First-principles data

1. Hf2TiMoC2N2 in C2, monoclinic: LDA density of states within about 0.4 eV of the Fermi energy 0.362 states/eV per atom